DFT results

formula	symmetry	system	functional	remark	result
4H-SiC	P63mc	S on C's site next to interstitial N, on the hexagonal site of C, net spin 0 μB at charge +1 and 1 μB at charge 0, in a metastable form at charge 0	HSE06 hybrid DFT	one charge is never the lowest (negative U); such barriers missed their lab check, and real ones can be far lower	classical activation energy for hole capture at charge 0, from the CC diagram 2.25 eV
Si	-	Mn at an interstitial site complexed with substitutional Au, net spin 4 μB at charge 0 and 5 μB at charge -1	HSE06 hybrid DFT	such barriers missed their lab check, and real ones can be far lower	classical activation energy for electron capture at charge 0, from the CC diagram 0.18 eV; nonradiative electron capture barrier in the Marcus approximation, charge state 0 before capture 0.15 eV; Marcus hole-capture barrier, q = -1 1.44 eV
monoclinic Ga2O3	-	vacancy on the O sublattice complexed with a Ca dopant on a Ga site, on the O site with 3 Ga neighbours at a mean 1.91 Å and the Ga site with 6 O neighbours at a mean 2.00 Å, net spin 1 μB at charge 0 and 0 μB at charge -1, in a metastable form at charge -1	HSE06 hybrid DFT	one charge is never the lowest (negative U); such barriers missed their lab check, and real ones can be far lower	classical activation energy for electron capture at charge 0, from the CC diagram 0.01 eV; nonradiative electron capture barrier in the Marcus approximation, charge state 0 before capture 0.02 eV
sapphire (Al2O3)	-	Co dopant on an Al site, net spin 1 μB at charge +1 and 0 μB at charge 0	r2SCAN meta-GGA	such barriers missed their lab check, and real ones can be far lower	classical activation energy for hole capture at charge 0, from the CC diagram 0.00 eV; Marcus hole-capture barrier, q = 0 0.00 eV
quartz (SiO2)	P3221, #154	Sn dopant on a Si site complexed with an Al dopant on a Si site, net spin 0 μB at charge -1 and 1 μB at charge -2	DD-r2SCAN	the same atoms are lower as another defect; the pair isn't bound at some charges; such barriers missed their lab check, and real ones can be far lower	classical activation energy for electron capture at charge -1, from the CC diagram 0.06 eV; nonradiative electron capture barrier in the Marcus approximation, charge state -1 before capture 0.04 eV
monoclinic HfO2	-	Li at an interstitial site complexed with a Ti dopant on a Hf site, net spin 0 μB at charge +1 and 1 μB at charge 0	HISS	from an extrapolated curve; such barriers missed their lab check, and real ones can be far lower	classical activation energy for electron capture at charge +1, from the CC diagram 0.63 eV
GaN	-	F at an interstitial site complexed with a Li dopant on a Ga site, net spin 1 μB at charge -2 and 0 μB at charge -3	HSE06 hybrid DFT	the pair isn't bound at some charges; such barriers missed their lab check, and real ones can be far lower	classical activation energy for electron capture at charge -2, from the CC diagram 0.01 eV; nonradiative electron capture barrier in the Marcus approximation, charge state -2 before capture 0.01 eV; Marcus hole-capture barrier, q = -3 0.44 eV
baddeleyite (ZrO2)	-	Mg dopant on a Zr site, net spin 0 μB at charge 0 and 1 μB at charge -1	DD-r2SCAN	one charge is never the lowest (negative U); one vibration describes it poorly; the carrier changes its orbital on the way; from an extrapolated curve; such barriers missed their lab check, and real ones can be far lower	classical activation energy for electron capture at charge 0, from the CC diagram 0.00 eV; nonradiative electron capture barrier in the Marcus approximation, charge state 0 before capture 0.03 eV